Calculated properties

We ran HSE on the Li_Mg-Li_Mg complex in rock-salt magnesium oxide (charge 0, spin 1, about D2h symmetry, nucleus: Mg with 6 O at 2.04 to 2.12 Å, 2.1 Å from the atom with the most spin, mean of 4 alike) (remark: HSE06, which gave the structure, may spread the hole too far; the isotropic part lacks core polarization) and found that its isotropic HFCC of magnesium-25 is 2.09 MHz and its anisotropic ²⁵Mg hyperfine coupling constant b (A∥ = a + 2b) is -0.30 MHz.
We ran optB88-vdW//rev-vdW-DF2 on CH3CH(CH3)OH* → CH3CH(CH3)O* + H* on Rh(111) already carrying 6.0 × 10¹⁴ Cl adatoms/cm² (A = 1.01 nm²) (remark: the same calculation in rev-vdW-DF2 missed its lab check on clean surfaces' barriers) and found that its activation energy from the adsorbed reactant is 1.20 eV and its difference in gas-referenced transition-state energy between the covered and clean surfaces (covered − clean) is 0.24 eV.
When a freestanding 1.11-nm-thick (110)-oriented thin film of TaC (tantalum carbide) (No. 225) (at 300 K, for charge transport in the [001] direction in a slab of 7 atomic planes) is calculated with r²SCAN (remark: not checked against measurements), the width-normalised Sharvin conductance GSh/W is 10.4 G₀/nm, the Sharvin conductance per unit cross section GSh/A is 0.731 ×10¹⁵ S/m², the Sharvin conductance per unit area relative to the bulk value is 0.777 and the bulk-normalized conductivity (CRTA, same τ as bulk) is 0.484.
When interstitial O near the interface of amorphous ZrO2 on amorphous Al2O3 (0.9 Å into the amorphous Al2O3 from interface 1, bonded to 2 Al + 1 Zr at charge +2, bonded to 3 Al at charge -2) is calculated with TASK (remark: one site in one model; the defect moves or rebonds away from this site; not converged with the cell's size; the same calculation in HSE06 missed its lab check), the U_eff (q = +1) is -0.40 eV.
When wurtzite-structure ZnO with 25% of its cation sites occupied by Be ((0001) growth plane, 0% biaxial strain, disorder represented by a single quasi-random Zn36Be12O48 supercell) is calculated with r2SCAN+rVV10, the mean atomic charge of Zn from Bader analysis is 1.28 e and the mean atomic charge of O from Bader analysis is -1.41 e.
We ran r2SCAN on HSE06 geometries on the Sc_Hf-W_Hf complex in monoclinic hafnia (charge +2, spin 1/2, about C1 symmetry, nucleus: O with 2 Hf at 2.14 to 2.25 Å and 1 Sc at 2.18 Å, with the most spin) and found that its ¹⁷O NQCC is -12.3 MHz and its N↑ − N↓ in the atom's Voronoi cell is 0.713 electrons.
We ran harmonic transition-state theory on RPBE//rev-vdW-DF2 on the reaction CuI* → Cu* + I* on Al/Cu-terminated η2-CuAl(001) (axes b < c < a) (remark: the saddle has no imaginary mode on a rigid slab) and found that its log10 of the rate constant of the forward reaction in s⁻¹ at 200 °C is 7.4, its log10 of the rate constant of the forward reaction in s⁻¹ at 300 °C is 8.2, its log10 of the rate constant of the forward reaction in s⁻¹ at 400 °C is 8.8, its base-10 logarithm of the per-site reverse rate constant in s⁻¹ at 300 °C and unit coverages is 11.1 and its log10 of the fraction of gas-phase collisions with the surface that lead to reaction at 300 °C is 0.0.
We ran HSE on the Te_P-V_Ga complex in zinc-blende gallium phosphide (No. 216) (charge -1, spin 1/2, about Cs symmetry, nucleus: Te with 3 Ga at 2.60 to 2.63 Å, part of the defect, 3.59 Å from the atom with the most spin) and found that its N↑ − N↓ in the atom's Voronoi cell is 0.016 electrons, its l = 0 projected spin population in the atom's PAW sphere is 0.002 electrons, its net p-electron spin within the atom's projector augmented-wave sphere is 0.009 electrons and its d contribution to the site's PAW-sphere spin magnetisation is 0.002 electrons.
When an O atom (bonded to 1 In and 3 Zn; to 2 In and 2 Zn without the defect; 3.30 Å from the defect) at an O vacancy with one H 2.5 Å away (charge -1; as H on metal; the missing O was bonded to 2 In, 1 Ga and 1 Zn; the metals nearest to the vacant site are In at 1.8 Å, In at 1.9 Å, In at 2.7 Å, In at 3.3 Å and Ga at 3.6 Å) in amorphous indium gallium zinc oxide with an atomic ratio of In:Ga:Zn = 5:1:3 is calculated with r²SCAN (remark: not checked against measurements; a learned potential made the glass; it may ionize in a larger cell; metals trap two of the electrons, and in HSE06 such forms are almost never as stable as charge +1; without the cell's charged background, about 0.2 eV higher per unit of positive charge; with the core hole its sign may differ), the O 1s binding energy shift in the initial-state approximation, relative to the O mean in the pristine film is -0.21 eV and the O 1s BE shift (initial state only, same atom, defective minus pristine) is -0.27 eV.
We ran PW6B95-D3(BJ) on a saddle from the learned potential OrbMol-v2 on the gas-phase reaction between CoCl2 and SiCl2 yielding the insertion product Co(SiCl3)Cl (remark: not checked against measurements; DFT didn't confirm this saddle) and found that its transition-state electronic energy relative to the separated reactants (quartet path) is -92.0 kJ/mol.
When the etch step HF(g) → F (on 1 Ti) + H (on 1 O), with the surface's Ti-F formed (HF splitting its H-F bond, starting over Ti and O) on fluorinated anatase-phase TiO2(001) with 4.7 nm⁻² of terminal F (cell area 1.28 nm²) is calculated with HSE06-D3(BJ)//r2SCAN+rVV10 (remark: not checked against measurements), the energy barrier from the adsorbed state is 0.16 eV, the ETS relative to the separated reactants is -0.11 eV, the transition-state energy relative to the final state, ETS − EFS is 0.59 eV and the effective activation energy Ea,eff (largest uphill climb from any state to a later one) is 0.16 eV.
When the P_N-P_N complex in hexagonal gallium nitride (charge +1, spin 1/2, about Cs symmetry, nucleus: Ga with 3 N at 1.92 Å and 1 P at 2.29 Å, 2.29 Å from the atom with the most spin, mean of 2 alike) is calculated with DD-PBE0 on HSE06 geometries (remark: this charge is never the stable one), the ⁶⁹Ga quadrupole coupling constant is 25.7 MHz and the N↑ − N↓ in the atom's Voronoi cell is 0.054 electrons.